Calculations on Bi2Sb4O8S in No. 2 with optPBE-vdW (remark: doubtful: the cell and its end members may not have kept one structure) yield an energy relative to the composition-weighted average of Bi6O8S and Sb6O8S in their R-3 forms of -3.659 meV/atom.